Li2ZnSiS4 in I-4 by HSE06+BSE => n at 589 nm including e–h interaction 2.313